DFT results

1. (2×1) phase of H-covered Si(001), reaction H* + H* → H2(g) (recombinative desorption) at the two atoms of one dimer (Si-H and Si-H), in-plane supercell area 2.36 nm²: rev-vdW-DF2//r²SCAN+rVV10 (remark: r2SCAN+rVV10 missed its lab check on barriers) activation barrier 2.52 eV, reverse barrier (from the adsorbed products) 0.61 eV